DFT results

Compound & Space group & Functional & Volume [Å³ per atom] \\
\hline
BaSrICl3 & R3m, No. 160 & optB88-vdW & 35 \\
ordered Sn0.2Si0.4Ge0.4 & Cm, No. 8 & rev-vdW-DF2 & 25 \\
ScInGaAl & Pmmm & HSE06 & 19 \\
Al2Ga2P3As & P3m1, No. 156 & HSE06 & 21 \\